DFT results

Formula & Symmetry & Case & observed & Theory & Theoretical energy gap [eV] \\
\hline
zinc-blende AlP & F-43m & biaxially strained by -0.8% in the (111) plane & unstrained AlP (zincblende, F-43m): band gap 2.45 eV (298 K, indirect) & WC & 1.43 \\
W2VS4Se2 & - & nanosheet & - & DFT-PBE & 0.00 \\